Calculated properties

GaAs doped to 10^17.5 cm⁻³ with cadmium and grown at 675 °C with the anion chemical potential a fraction 0.4 of the way from the anion-poor to the anion-rich limit by HSE (33% exact exchange) defect energies in mass action (remark: an upper limit) → log10 of the compensating charge per cm³ 12
zinc-doped GaAs containing 25 mol% GaP, with a dopant concentration of 10^17 cm⁻³, after growth in 10^−1 bar of hydrogen at 500 °C and anion share 0.7 followed by annealing at 475 °C by our DFT code (r2SCAN) (remark: an upper limit) → log10 of the compensating charge per cm³ 12
BP grown in a hydrogen ambient (10^−1 bar, 1100 °C, anion share 0) with Zn at a doping level of 10^17.15 cm⁻³ and given a post-growth anneal at 700 °C by VASP (PBEsol) (remark: an upper limit) → log10 of the compensating charge per cm³ 12
(P, O)-codoped MoS$_{2}$ (10^18.5 and 10^16.6 cm⁻³, respectively) grown at 1100 °C with anion share 0.55 under a hydrogen partial pressure of 10^−4 bar and post-annealed at 600 °C by our DFT code (r2SCAN) (remark: hydrogen from H2 or its compound with the anion, whichever gives it the lower chemical potential; an upper limit) → log10 of the compensating charge per cm³ 12